First-principles data

r2SCAN + SOC run on C18H14O4S3 (P21, #4) finished: valence spin splitting = 0.00 meV, conduction spin splitting = 0.00 meV
DFT-r2SCAN run on sodium plutonium oxide Na2Pu2O7 (C2/m, #12) finished: effective density of valence states at 300 K = 2e+20 per cm³, distance to the next valence band of its spin = 0.09 eV, distance to the valence top of the other spin = 0.94 eV
r2SCAN+rVV10 run on cobalt vanadium sulfide CoVS3 (P21/m, #11) finished: shear modulus = 58.4 GPa, Young's modulus = 141 GPa, Poisson ratio = 0.21, density = 4.43 g/cm³, hydrostatic bulk modulus = 77.4 GPa, universal anisotropy index = 0.53
r2SCAN+rVV10 run on cesium sodium strontium chloride CsNaSr2Cl6 (R3, #146) finished: volume = 32.2 Å³ per atom